| Crystal | Symmetry | Case | Method | Remark | Result |
|---|---|---|---|---|---|
| the reaction MoO(OH)* → Mo(OH)* + O* on Mo/N-terminated β-Mo2N(001) | - | - | rev-vdW-DF2 | - | Mo-O bond length in the transition state (breaking bond) 2.82 Å; magnitude of the TS imaginary frequency with the slab atoms held fixed 75 1/cm; net charge on the adsorbate at the saddle point (Bader partitioning) -0.70 e; zero-point energy contribution to the forward activation barrier -0.05 eV |
| substitutional Al at the Co site 3.8 Å below the Co/Si-terminated CoSi2(110) surface | - | - | BEEF-vdW on rescaled rev-vdW-DF2 geometries | the same calculation in rev-vdW-DF2 missed its lab check on pure metals | energy to replace one cobalt atom with aluminum, using solid aluminum and ferromagnetic solid cobalt as reservoirs 2.24 eV |
| dissociation of adsorbed CH2OH into adsorbed CHOH and H on O-precovered Ru(0001) (3.9 O atoms per nm²) | - | in-plane cell area 1.02 nm² | RPBE//rev-vdW-DF2 | not checked against measurements | reaction energy with each species adsorbed separately -0.12 eV |
| stepped silicon (001)-(2×1) surface, rebonded SB edge structure, all other surface sites capped by H | - | reaction SiHCl3(g) → SiCl3* + H* (dissociative adsorption) at the two atoms of the upper terrace's last dimer (bare Si and bare Si), A = 4.73 nm² per surface cell | rev-vdW-DF2//r²SCAN+rVV10 | not checked against measurements | adsorption energy before reaction (negative if bound) -0.34 eV; product energy referenced to the separated reactants -2.28 eV |
| clean TiN(100) | - | reaction Ru(dmbd)(CO)3 → Ru(dmbd)(CO)2* + CO* (Ru(dmbd)(CO)3 = tricarbonyl(2,3-dimethylbutadiene)ruthenium) at a full inhibitor layer of 3-hexyne (bound by hexyne → C6H9* + ½ H2; 2.8 per nm²), 1.78 nm² supercell, gas pressure 10 Pa | transition-state theory on optB88-vdW//r²SCAN+rVV10 | not checked against measurements; an unconfirmed saddle; its electronic state is in doubt; the product can fall back, so it assumes a further step that takes 1 s; with estimated vibrations | log10(net TOF / s⁻¹) at 150 °C, without competing reactions -22.8; log10(net TOF / s⁻¹) at 250 °C, without competing reactions -21.5; log10(net TOF / s⁻¹) at 350 °C, without competing reactions -20.7 |
| OH-terminated amorphous SiO2 (4.1 OH nm⁻²) | - | bis(ethylcyclopentadienyl)ruthenium adsorbed on a full inhibitor layer of hexamethyldisilazane (bound by SiMe3(NHSiMe3) + H* → SiC3H9* + SiC3H11N; 2.8 per nm²), less one molecule per cell,, A = 1.45 nm² per cell | optB88-vdW//r²SCAN+rVV10 | not checked against measurements; one patch of a glass that a learned potential made; the slab has a lower form | adsorption energy for molecular (undissociated) adsorption, negative if favourable -1.00 eV |
| a-InGaO (In:Ga = 2:1) | - | O vacancy holding one H (charge 0; as H on metal; the missing O was bonded to 2 In and 1 Ga; nearest metals Ga at 1.9 Å, In at 2.2 Å, In at 2.3 Å, In at 3.4 Å and In at 3.5 Å) | DFT-HSE06 | not checked against measurements; a learned potential made the glass | E(q) − [E(q+1) + E(q−1)]/2 (positive means charge state q is never stable) 0.65 eV |
| AuNi2Sn4 | #166 | crystal structure from r2SCAN | DFT-HSE06 | - | areal ballistic conductance for transport normal to the (0001) plane 0.435 ×10¹⁵ S/m²; areal ballistic conductance for transport normal to the (10-10) plane 0.688 ×10¹⁵ S/m²; areal ballistic conductance for transport normal to the (11-20) plane 0.664 ×10¹⁵ S/m²; areal ballistic conductance for transport normal to the (10-11) plane 0.686 ×10¹⁵ S/m² |
| Ag at the Σ13 (320)[001] symmetric tilt grain boundary in fcc Cu | - | one solute atom per 0.69 nm² | DFT-PBEsol | only its sign in r2SCAN was checked against measurements | solute-induced change in the work of separation per solute atom in the Rice-Wang model, lowest-energy site on either fracture surface (negative = embrittling) -0.13 eV |
| fluorinated silicate glass (SiOF) containing 7 at.% F (Si36F8O68 cell) | - | one triplet O2 molecule | r²SCAN on r²SCAN+rVV10 geometries | not checked against measurements; the glass is a bond-switching model; the search can miss sites where the gas takes an electron or reacts; in some cells the top is approximate, as no saddle converged | energy barrier for permeation from the gas phase to the highest saddle point on the most favourable path through the glass, median across 5 simulation cells 0.52 eV; median of E_TS − E_min for diffusion over 5 cells (TS: highest point of the easiest path through the glass, min: lowest-energy site) 0.62 eV |
| bulk HfF4 crystal | C2/c | etch reaction HfF4(s) + 3 HCl(g) → HfFCl3(g) + 3 HF(g) | ωB97M-V//r²SCAN+rVV10 | only r2SCAN+rVV10 has a lab check's verdict | overall reaction energy, normalized per atom removed 3.33 eV |
| AsIn | #216 | substitutional N on the As sublattice at an anti-phase boundary on (110), laterally displaced from the ideal structure, net charge 0 e (e > 0) | HSE06 on r²SCAN geometries | not checked against measurements; the reference site may not be converged | E_seg at the site nearest the fault plane, negative for binding 0.215 eV; E_seg at the most stable site near the fault, negative for binding -0.180 eV |
| gaseous SnEt3 | - | name: triethyltin | ωB97X-D3(BJ) | - | Sn–C distance (center to ligand) 2.167 Å; θ_min(C–Sn–C) 106 °; θ_max(C–Sn–C) 108 ° |
| CH3NCH adsorbed on Al-terminated γ-TiAl(110) | - | - | rev-vdW-DF2 | - | net Bader charge of the adsorbate -1.95 e; adsorption-induced work function change at a coverage of one adsorbate per 1.37 nm² -0.31 eV; wavenumber of the stiffest harmonic adsorbate mode 2964 1/cm |
| ordered Hf0.5Zr0.5O2 | #7 | zinc-on-hafnium substitution (Zn_Hf), ordered alloy, lowest-energy configuration for each charge state | DFT-r2SCAN | a doubtful state; not checked against measurements | relaxation volume of the defect with charge 0 4.2 Å3; strain derivative of the formation energy in charge state 0 under tensile biaxial strain in the (001) plane -7 meV/%; dE_f/dε (uniaxial stress ∥ [100], tensile ε > 0, q = 0) 34 meV/% |
| surface reaction SiClF_ads → SiCl_ads + F_ads on C54-type TiSi2(131) terminated by both Si and Ti atoms (axis convention a < b < c) | - | - | optB88-vdW//rev-vdW-DF2 | not checked against measurements | reaction energy with each species adsorbed separately -0.29 eV |
| GaInO4Zn | #10 | oxygen vacancy defect paired with a nitrogen-on-oxygen substitution (Vac_O–N_O), ordered-cation model, O site with local environment Ga×2, Zn×2, mean 1.99 Å, and O site with local environment Ga×2, Zn×2, mean 1.99 Å, N↑ − N↓ equivalent to 1 μB at q = +2 and 0 μB at q = +1, q = +2 not in its lowest-energy configuration but a metastable one | DFT-r2SCAN | the pair isn't bound at some charges; one charge would lose its carrier to a band; from an extrapolated curve; such barriers missed their lab check, and real ones can be far lower | Marcus electron-capture barrier, q = +2 0.70 eV; Marcus activation energy for hole capture by the defect in charge state +1 0.24 eV |
| β-Si3N4(0001), surface coverage 6.0 NH2 nm⁻² and 6.0 NH nm⁻² | - | reaction N-H* + ZrCl4 → N-ZrCl3* + HCl (first ligand exchange), A = 1.50 nm² per surface cell | transition-state theory on r²SCAN+rVV10 | this method missed its lab check on barriers; a higher saddle may lie on the way; the products lie above the transition state | log10 of the rate in s⁻¹ per unoccupied site for gas-phase reactant at 1 Torr crossing the barrier at 400 °C 4.1 |
| amorphous phase of In-Ga-Zn-O with 1:3:6 cation stoichiometry | - | O atom (bonded to 4 Zn at 1.91 to 2.09 Å), pristine structure from quench run 4 | r²SCAN with semicore states | such values missed their lab check; a learned potential made the glass | NQCC C_Q for ¹⁷O 0.97 MHz |
| one Y atom on unsupported monolayer h-BN with one missing B atom | - | - | r²SCAN+rVV10 | not checked against measurements; leaving the opening costs more | out-of-plane migration barrier through the layer from the landing site 3.36 eV |
| single Mn atom on freestanding single-vacancy (SV) graphene, one C atom removed | - | - | RPBE on r²SCAN+rVV10 geometries | the same calculation in r2SCAN+rVV10 missed its lab check | binding energy at the most stable site, relative to the free atom (positive = bound) 5.48 eV; E_TS (through-sheet penetration, free atom = 0) -2.62 eV; energy change from an adatom on the pristine sheet to the most stable site -5.72 eV; saddle-point energy for permeation through the sheet, relative to an adatom on the pristine sheet -2.86 eV |
| the reaction NiI* → Ni* + I* on Si-terminated NiSi2(111) | - | - | optB88-vdW//rev-vdW-DF2 | this method puts whole depositions too far uphill | reaction energy with each species adsorbed separately 0.04 eV |
| gaseous LaCl2 | - | name: lanthanum dichloride | ωB97M-V//ωB97X-D3(BJ) | - | ΔE_relax (cation, neutral geometry → cation geometry) -0.10 eV; E(anion//anion) − E(anion//neutral) -0.08 eV |
| SiF2CH3* on Si-terminated t-MoSi2(112) | - | - | rev-vdW-DF2 | this method missed its lab check | formation energy referenced to gas-phase CH4, SiH4, HF and H2 -3.19 eV |
| polar orthorhombic HfO2 | #29 | silicon-on-hafnium substitution paired with a nitrogen-on-oxygen substitution (Si_Hf–N_O), energetically preferred configuration in each charge state | DFT-r2SCAN | not checked against measurements | P_min (q = +3, E_F at VBM), lowest principal value of the elastic dipole tensor P_ij (P > 0 for expansion) -8.5 eV; elastic dipole P_mid (intermediate eigenvalue, positive for outward expansion of the crystal), charge +3, E_F = VBM -0.3 eV; highest principal component of the elastic dipole tensor, P_max (charge state +3, Fermi level at the valence band maximum, positive for expansion of the host) 2.0 eV |
| stepped 4H-SiC(0001) surface with bilayer steps, H-terminated except at the reaction site | - | reaction H2O(g) → OH* + H* (dissociative adsorption; OH goes to the Si atom and H to the C atom) at an atom of a step's edge and a top atom bonded to it (bare C and bare Si), A = 2.62 nm² per surface cell | ωB97M-V//r²SCAN+rVV10 | not checked against measurements | adsorption energy before reaction (negative if bound) -1.33 eV; product energy referenced to the separated reactants -4.07 eV |
| reaction Rh(CH2CHCH2)(CO)2(g) + 3 O3(g) → Rh(s) + 5/6 CH3CHCH2(g) + 5/2 CO2(g) + 3 O2(g) | - | - | optB88-vdW//rev-vdW-DF2 | this method missed its lab check, putting depositions too far uphill | E_elec(products) − E_elec(reactants) -11.67 eV; reaction free energy ΔG(T = 200 °C, p_i = 1 bar for each gas) -12.98 eV; reaction free energy ΔG(T = 300 °C, p_i = 1 bar for each gas) -13.27 eV; reaction free energy ΔG(T = 400 °C, p_i = 1 bar for each gas) -13.55 eV |
| reactant complex of the gas-phase reaction MoH2Cp2 + Si(OH)(NH2)3 → MoH(OSi(NH2)3)Cp2 + H2 | - | singlet; second reactant: a molecular model of a silanol on nitride; surface modeled: silicon nitride | ωB97X-D3(BJ) | - | entropy with respect to the infinitely separated reactants (298 K, 1 bar) -170.2 J/(mol K); net charge of the first reactant fragment from Hirshfeld population analysis 0.06 e |
| the aqueous cleavage of the Si-Cl bond of SiCl2(OH)-Cl by water | - | 3 further explicit waters, in pure water, associative path | ωB97M-V/SMD//B3LYP-D4 | this method missed its lab check | ΔG‡ at 25 °C (maximum rise in G from the reactants or any prior minimum) 33.8 kJ mol⁻¹; per-bond log10 TST rate (rate in s⁻¹) in water alone at T = 25 °C 6.9 |
| clean Ir(111) surface | - | C atom (in CH3; bonded to 3 H, and to Ir of the surface) of the adsorbed product of the step GaMe3 → GaMe2* + Me*, coverage 0.98 × 10¹⁴ cm⁻² | RPBE ΔSCF on r²SCAN+rVV10 geometries | its lab check passed, but had no case like this; the product may have lower forms | C 1s core-level binding energy (CLBE, Fermi-level reference, aligned to one measured peak) 282.80 eV |
| B-substituted m-phase ZrO2 (P21/c) with a B cation fraction of 6.25% and a compensating O-vacancy fraction of 1.56% | - | zero pressure, one Zr30B2O63 SQS | HSE06 on r²SCAN+rVV10 geometries | not checked against measurements | shift of the highest occupied level from its position in the polar Pca2_1 phase, using anion alignment -0.04 eV; conduction-band offset relative to the polar Pca21 phase (anion-aligned) -0.01 eV |
| reaction NbH3(g) + e⁻ → NbH2⁺(g, rearranged) + H⁻(g) + e⁻ | - | - | CCSD(T)//ωB97X-D3(BJ) | not checked against measurements; a structure keeps a stray imaginary mode | 0 K thermochemical threshold energy 9.12 eV |